diamond cubic Si, N interstitial, charge 0, spin 1/2, about Cs symmetry, nucleus: Si with 1 N at 1.78 Å and 4 Si at 2.33 to 2.65 Å, 2.65 Å from the atom with the most spin by PBEsol on HSE06 geometries => Voronoi spin population of the atom 0.025 electrons